Calculated properties

| formula | symmetry | theory | remark | result |
|---|---|---|---|---|
| C12H12Cl3N2Sb | P-1 | r²SCAN+rVV10 | - | elastic modulus c44 3.3 GPa; elastic modulus c55 1.9 GPa; elastic modulus c66 21.4 GPa; elastic modulus c14 0.9 GPa; elastic modulus c15 -1.3 GPa; elastic modulus c16 25.5 GPa |
| monoclinic Ba₄Au₂O | P2₁/m, No. 11 | r2SCAN meta-GGA | elastically unstable | elastic modulus c46 -3.7 GPa |
| cubic YPdAuIn | F4̄3m, No. 216 | r2SCAN meta-GGA | - | elastic modulus c11 132 GPa; elastic modulus c12 94.3 GPa; elastic modulus c44 21.7 GPa |
| cubic Ba₂ZrSnO₆ | Fm3̄m, No. 225 | r2SCAN meta-GGA | - | elastic modulus c11 301 GPa; elastic modulus c12 92.8 GPa; elastic modulus c44 96.3 GPa |
| Sc2TiSnC | P4/mmm | r2SCAN meta-GGA | - | elastic modulus c11 237 GPa; elastic modulus c12 38.2 GPa; elastic modulus c13 56.0 GPa; elastic modulus c33 270 GPa; elastic modulus c44 80.1 GPa; elastic modulus c66 73.1 GPa |
| tetragonal ScZrTiIn | P4/nmm, No. 129 | r2SCAN meta-GGA | - | elastic modulus c11 120 GPa; elastic modulus c12 74.7 GPa; elastic modulus c13 60.4 GPa; elastic modulus c33 120 GPa; elastic modulus c44 47.9 GPa; elastic modulus c66 80.9 GPa |
| orthorhombic PdTe₂ | Cmc2₁, No. 36 | r²SCAN+rVV10 | - | elastic modulus c44 5.7 GPa; elastic modulus c55 5.9 GPa; elastic modulus c66 26.1 GPa |
| MgB3O3(OH)5·5H2O | P-1 | r²SCAN+rVV10 | - | elastic modulus c11 97.0 GPa; elastic modulus c12 28.8 GPa; elastic modulus c13 26.1 GPa; elastic modulus c22 94.3 GPa; elastic modulus c23 25.2 GPa; elastic modulus c33 64.2 GPa |
| triclinic BaCuCo₂F₈ | P1̄, No. 2 | r²SCAN+U | - | elastic modulus c11 61.5 GPa; elastic modulus c12 29.0 GPa; elastic modulus c13 37.5 GPa; elastic modulus c22 70.5 GPa; elastic modulus c23 35.5 GPa; elastic modulus c33 84.2 GPa |
| Ti5Co6Ni | Immm | r2SCAN meta-GGA | - | elastic modulus c11 285 GPa; elastic modulus c12 118 GPa; elastic modulus c13 79.2 GPa; elastic modulus c22 265 GPa; elastic modulus c23 119 GPa; elastic modulus c33 273 GPa |
| Rb2PtSe2 | Immm | r²SCAN+rVV10 | - | elastic modulus c11 108 GPa; elastic modulus c12 24.8 GPa; elastic modulus c13 16.4 GPa; elastic modulus c22 47.6 GPa; elastic modulus c23 19.3 GPa; elastic modulus c33 54.2 GPa |
| monoclinic La₈Au₂Ga | C2/m, No. 12 | r2SCAN meta-GGA | - | elastic modulus c44 22.8 GPa; elastic modulus c55 11.6 GPa; elastic modulus c66 20.0 GPa; elastic modulus c15 -0.8 GPa; elastic modulus c25 -4.6 GPa; elastic modulus c35 0.5 GPa |
| PtGe4 | Ccce | r2SCAN meta-GGA | - | elastic modulus c44 52.5 GPa; elastic modulus c55 78.0 GPa; elastic modulus c66 63.8 GPa |
| Hf2TiRu | P4/mmm | r2SCAN meta-GGA | - | elastic modulus c11 275 GPa; elastic modulus c12 82.6 GPa; elastic modulus c13 95.2 GPa; elastic modulus c33 172 GPa; elastic modulus c44 71.7 GPa; elastic modulus c66 52.1 GPa |
| CaCO₃-IIIb | - | r2SCAN meta-GGA | - | elastic modulus c11 164 GPa; elastic modulus c12 47.2 GPa; elastic modulus c13 52.8 GPa; elastic modulus c22 158 GPa; elastic modulus c23 28.3 GPa; elastic modulus c33 127 GPa |
| monoclinic HfV₂O₆ | Cm, No. 8 | r²SCAN+U | - | elastic modulus c44 90.9 GPa; elastic modulus c55 96.7 GPa; elastic modulus c66 48.2 GPa; elastic modulus c15 2.9 GPa; elastic modulus c25 -24.2 GPa; elastic modulus c35 -46.5 GPa |